Simulation summary

1. As1 In5 P4 [I-4m2], +1.5% biaxial strain in the (001) plane, other dimensions held: r²SCAN directional harmonic mean hole mass ⟨1/m_h*⟩⁻¹ 0.122 m_e, strain energy 5.088 meV per atom, mean in-plane stress σ_∥ (positive = tensile) 2.055 GPa